First-principles data

- K2Hg3Ge2Se8 in Aea2: DD-r2SCANH with spin-orbit coupling calculated band gap 2.00 eV
- La4ZrN4 in P-3m1, no spin: DFT (r2SCAN) bulk modulus 84 GPa
- Ag2CuPO4 in P1: the study of doping limits (r2SCAN, against HSE06's band edges) n-type doping limit below the conduction-band bottom 0.60 eV
- AgCSeO3F3 in R-3: hybrid DFT (HSE06) calculated band gap 3.41 eV